First-principles data

Calculations on ordered Cd₀.₁₂₅Zn₀.₈₇₅Te (No. 156) with HSE06 yield a D_calc of 5.543 g cm⁻³, an average nearest-neighbor distance of 2.674 Å, a cell length a of 4.369 Å, a unit-cell parameter c of 28.83 Å and a ⟨dNN⟩ (Te site, 4-fold coordination) of 2.686 Å.

Calculations on Ru2NiSi2 (I4mm) with r²SCAN yield a D_calc of 8.729 g cm⁻³, an average nearest-neighbor distance of 2.418 Å, a cell length a of 2.880 Å, a unit-cell parameter c of 14.54 Å and a mean distance between the Si site and its first-shell neighbors of 2.586 Å.

Calculations on HfSnS4 (P-4m2) with r²SCAN yield a D_calc of 5.046 g cm⁻³, an average nearest-neighbor distance of 2.547 Å, a cell length a of 7.326 Å, a unit-cell parameter c of 10.44 Å and a ⟨dNN⟩ (Hf site, 6-fold coordination) of 2.551 Å.

With PBEsol, we obtain for GdNi₂ (No. 227) a D_calc of 10.28 g cm⁻³, an average nearest-neighbor distance of 2.647 Å, a cell length a of 7.081 Å and a ⟨dNN⟩ (Ni site, 6-fold coordination) of 2.503 Å. In experiments on it, a = 7.206 Å (MgCu2 type, X-ray diffraction).

With PBEsol, we obtain for Fe₃Ni (No. 166) a D_calc of 8.520 g cm⁻³, an average nearest-neighbor distance of 2.424 Å, a cell length a of 7.939 Å, a unit-cell parameter c of 2.424 Å and a ⟨dNN⟩ (Ni site, 8-fold coordination) of 2.428 Å.

Calculations on TaRbCs₂S₂Se₂ (No. 3) with HSE06 yield a D_calc of 4.051 g cm⁻³, an average nearest-neighbor distance of 2.749 Å, a cell length a of 8.475 Å, a b-axis lattice constant of 8.730 Å, a unit-cell parameter c of 8.561 Å and a lattice angle β of the conventional cell of 102.5 °.

Calculations on CuCo₄Ti (No. 216) with PBEsol yield a D_calc of 8.404 g cm⁻³, an average nearest-neighbor distance of 2.425 Å, a cell length a of 6.498 Å and a ⟨dNN⟩ (Ti site, 16-fold coordination) of 2.724 Å.

With PBEsol, we obtain for BiAlCa₂O₆ (No. 146) a D_calc of 5.742 g cm⁻³, an average nearest-neighbor distance of 2.016 Å, a cell length a of 5.536 Å, a unit-cell parameter c of 13.47 Å and a ⟨dNN⟩ (Ca site, 6-fold coordination) of 2.424 Å.